Calculated properties

wurtzite GaN co-doped with Ca (8.33% of cation sites) and Sn (8.33% of cation sites), stress-free, one quasi-random Ga40Ca4Sn4N48 cell, lowest unconstrained path found for polarization reversal in 48 formula units by HSE06 on r2SCAN+rVV10 geometries → calculated band gap (at the transition state) 2.4 eV
perovskite BaTiO3 with 1 Ga substituting for Ti and 1 H interstitial per 8 formula units, lowest arrangement found, stress-free, space group P1 by PBEsol (remark: not checked against measurements) → calculated band gap 2.1 eV
stack of two identically oriented MoSi2N4 monolayers in the AbBcBbA BcCaCcB arrangement, at -2% biaxial strain, sites lettered from the bottom, anions in capitals by HSE06 on r2SCAN+rVV10 geometries (remark: not checked against measurements) → calculated band gap 2.8 eV
GaN in the flat-layer P6_3/mmc-type hexagonal structure (planarity imposed), with Mg on 8.33% and Zr on 8.33% of cation sites, clamped to the wurtzite phase's (0001) plane at 0% biaxial strain, one quasi-random Ga40Mg4Zr4N48 cell by r²SCAN (remark: the same calculation in HSE06 missed its lab check) → calculated band gap (counting any defect levels) 2.0 eV
Be-doped layered hexagonal ZnO (25% of cation sites, layers held flat), clamped to the wurtzite phase's (0001) plane at -1% biaxial strain, one quasi-random Zn36Be12O48 cell by PBEsol (remark: the same calculation in HSE06 missed its lab check) → calculated band gap (counting any defect levels) 1.6 eV
single-layer CuSbP2S6 with the CuInP2S6 structure, relaxed from a polar start, dipole pointing up by HSE06 on r2SCAN+rVV10 geometries (remark: not checked against measurements; another form is lower than the polar one) → calculated band gap 2.5 eV
monoclinic (P21/c) ZrO2 with La on 6.25% of the cation sites and compensating vacancies on 1.56% of the O sites, clamped to the polar phase's (111) plane at 0% biaxial strain, in its own lowest orientation, one quasi-random Zr30La2O63 cell by HSE06 on r2SCAN+rVV10 geometries (remark: not checked against measurements; the monoclinic phase is strongly distorted) → calculated band gap (counting any defect levels) 4.9 eV
monoclinic Hf0.5Zr0.5O2, space group P21/c, with Ga on 9.38% and P on 9.38% of cation sites, stress-free, one quasi-random Hf13Zr13Ga3P3O64 cell by HSE06 (remark: not checked against measurements) → calculated band gap (counting any defect levels) 5.2 eV
strontium-doped Hf0.5Zr0.5O2 in the polar Pca2_1 phase, Sr on 3.12% of cation sites with compensating V_O on 1.56% of O sites, clamped to the polar phase's (111) plane at +2% biaxial strain, in its own lowest orientation, one quasi-random Zr16Hf15SrO63 cell by HSE06 on r2SCAN+rVV10 geometries (remark: not checked against measurements) → calculated band gap (counting any defect levels) 5.1 eV
perovskite polymorph of KTaO3, (110) film at -2% biaxial strain, space group Cmmm by HSE06 on r2SCAN+rVV10 geometries (remark: not checked against measurements) → calculated band gap 3.6 eV
antipolar orthorhombic ZrO2 (Pbca) with 6.25% of the cations replaced by Sc and 3.12% of the anions by Cl, stress-free, one quasi-random Zr30Sc2O62Cl2 cell by LDA (remark: not checked against measurements) → calculated band gap (counting any defect levels) 3.7 eV
polar o-HfO2 co-doped on the cation sublattice with Al (6.25%) and W (3.12%), stress-free, one quasi-random Hf29Al2WO64 cell by LDA (remark: not checked against measurements) → calculated band gap (counting any defect levels) 2.6 eV
wurtzite Al0.75Sc0.25N co-doped with Zn (4.17% of cation sites) and Hf (4.17% of cation sites), stress-free, one quasi-random Al32Sc12Hf2Zn2N48 cell by HSE06 on r2SCAN+rVV10 geometries (remark: this method missed its lab check) → calculated band gap (counting any defect levels) 4.1 eV
bilayer MoSSe with the S–S interface (Se–Mo–S/S–Mo–Se) and AbA BcB stacking, under a vertical pressure of 8 GPa, sites lettered from the bottom, anions in capitals by rev-vdW-DF2 with spin-orbit coupling (remark: not checked against measurements) → calculated band gap 0.3 eV
scandium-doped Hf0.25Zr0.75O2 in the polar Pca2_1 phase, Sc on 12.5% of cation sites with compensating V_O on 3.12% of O sites, stress-free, one quasi-random Zr21Hf7Sc4O62 cell by r2SCAN+rVV10 (remark: not checked against measurements) → calculated band gap (counting any defect levels) 4.1 eV
Pca2₁ HfO2 with 6.25% Sn on the cation sites, (001) film at 0% biaxial strain, one quasi-random Hf30Sn2O64 cell, uniform polarization reversal with oxygen crossing the cation planes, through Pbcm by HSE06 on r2SCAN+rVV10 geometries → calculated band gap (at the transition state) 5.5 eV
ZB AlN:Mg (Mg on 18.8% of cation sites, compensating V_N on 6.25% of N sites), stress-free, one quasi-random Al39Mg9N45 cell by HSE06 on r2SCAN+rVV10 geometries (remark: this method missed its lab check) → calculated band gap (counting any defect levels) 2.1 eV